When the (010) face of rubidium selenide Rb2Se5 in C2/m (21.2 Å thick) is calculated with DFT (PBEsol), the electron affinity is 3.71 eV. We ran DFT (r2SCAN) on the (11-20) surface of In3AlO6 in P-6m2 (5.1 Å film) and found that its electron affinity is 4.50 eV. We ran DFT (LDA) on a nanosheet of α-zirconium nitride chloride in Pmmn (3 layers thick) and found that its electron affinity is 4.96 eV. We ran hybrid DFT (HSE06) on Cd3Zn2S2Te3(100) surface in Imm2 (4.3 Å thick) and found that its electron affinity is 3.40 eV. We ran DFT (LDA) on a sheet of MoO2Cl2 and found that its electron affinity is 5.96 eV. We ran DFT (LDA) on Ag2AlBO4(100) surface in I-4 (4.8 Å thick) and found that its electron affinity is 3.87 eV. When the (100) face of rubidium strontium tin selenide Rb2SrSn2Se4 in C2/m (7.9 Å thick) is calculated with DFT (LDA), the electron affinity is 3.49 eV. We ran DFT (r2SCAN) on the (010) face of indium titanium fluoride In2TiF6 in C2/m (11.3 Å thick) and found that its electron affinity is 4.73 eV. We ran PBEsol+D3(BJ) on a nanosheet of Bi2Sb4S3Te6 in Cm (2 layers thick) and found that its electron affinity is 4.52 eV. When Si2CGe(010) surface in Cm (8.3 Å thick) is calculated with DFT (r2SCAN), the electron affinity is 4.36 eV. We ran MS-B86bl on the (010) surface of MgHg2Te3 in Cc (13.7 Å film) and found that its electron affinity is 4.07 eV. We ran r2SCAN+rVV10 on Pb3Zn2S2Te3(010) surface in Cm (8.2 Å thick) and found that its electron affinity is 3.83 eV. We ran r2SCAN+rVV10 on the (010) face of SrS2 (strontium disulfide) in C2/c (4.5 Å thick) and found that its electron affinity is 3.26 eV. When a nanosheet of Sn2HfSiO6 in R3 (3 layers thick) is calculated with r2SCAN+rVV10 (remark: doubtful), the electron affinity is 2.46 eV. We ran DFT (r2SCAN) on the (11-20) face of Li2PbF6 (lithium hexafluoroplumbate) in P-31m (7.6 Å thick) and found that its electron affinity is 7.34 eV. We ran r2SCAN+rVV10 on a nanosheet of WTe2 (tungsten ditelluride) in P-6m2 (3 layers thick) (remark: doubtful) and found that its electron affinity is 3.78 eV. We ran DFT (r2SCAN) on the (100) surface of RbAgO2 in C2/c (13.1 Å film) and found that its electron affinity is 4.09 eV. When a nanosheet of MoSSe is calculated with HISS, the electron affinity is 4.03 eV. When a (100) surface slab of beryllium zinc telluride BeZn2Te3 (t_film ≈ 8 Å, surface ∥ parent {110}_cubic, outermost Te → S) is calculated with DFT (r2SCAN), the electron affinity is 3.77 eV. We ran HISS on InAlBSb3(010) surface in Imm2 (4.2 Å thick) (remark: doubtful: this k-mesh is coarse for a metal) and found that its electron affinity is 3.74 eV. When the (100) face of Ba-Ga-Al compound BaGaAl in P4/nmm (4.4 Å thick) is calculated with PBEsol+D3(BJ), the electron affinity is 2.58 eV. We ran WC on the (11-20) face of lithium magnesium hydride LiMgH3 in R-3 (9.9 Å thick) and found that its electron affinity is 2.06 eV. When the (001) face of calcium tantalum nitride Ca3TaN3 in Cmcm (12.7 Å thick) is calculated with BLYP, the electron affinity is 1.67 eV. We ran mBEEF on In3P2As(10-10) surface in P6_3mc (3.6 Å thick) and found that its electron affinity is 3.63 eV.